First-principles data

formula & case & functional & d(Ge–F) [angstrom] & Ge–O(oxo) bond distance [angstrom] & r(Ge-OH) [angstrom] \\
\hline
aqueous [GeOF(OH)]²⁻ & trigonal pyramidal, singlet & B3LYP-D4/C-PCM with no outer waters & 1.992 & 1.773 & 1.970 \\